{"formula": "orthorhombic K2TlCl3", "sg": "Immm", "case": "biaxially strained by +1.5% in the (100) plane", "xc": "HSE06", "lattice constant a [Å]": 4.467, "lattice constant b [Å]": 6.496, "lattice constant c [Å]": 13.82, "density [g/cm³]": 3.222, "mean distance to the nearest neighbour [Å]": 3.187, "shortest distance from Tl to its first shell of neighbours [Å]": 3.248}
{"formula": "tetragonal Al4P3As", "sg": "I-42m", "case": "+2.4% axial strain in the [001] direction", "xc": "r2SCAN", "lattice constant a [Å]": 5.481, "lattice constant c [Å]": 11.31, "density [g/cm³]": 2.697, "mean distance to the nearest neighbour [Å]": 2.388, "shortest distance from P to its first shell of neighbours [Å]": 2.377, "longest distance from P to its first shell of neighbours [Å]": 2.385}
{"formula": "orthorhombic WAlO4", "sg": "Cmmm", "xc": "r2SCAN", "lattice constant a [Å]": 6.334, "lattice constant b [Å]": 6.638, "lattice constant c [Å]": 2.825, "density [g/cm³]": 7.685, "mean distance to the nearest neighbour [Å]": 1.896, "mean distance from O to its 3 nearest neighbours [Å]": 1.933, "observed": "WAlO4 (C2/m): density 7.69 g/cm³ (single crystal)"}
{"formula": "trigonal CdZn3S2Se2", "sg": "P3m1", "xc": "r2SCAN", "lattice constant a [Å]": 3.986, "lattice constant c [Å]": 13.11, "density [g/cm³]": 4.884, "mean distance to the nearest neighbour [Å]": 2.395}